At the r²SCAN level, the Al-H pair (Al$_{\mathrm{Mg}}$–H$_{\mathrm{i}}$) in B1 MgO (defect charge 0, Cs point symmetry) shows a mean distance from H to 3 Mg neighbours (for the defect's H, 78-site cell, one k-point) of 1.748 Å, a bond length Al-O (the shortest at the defect, 78-site cell, one k-point) of 1.795 Å and a net spin moment of 0 μB.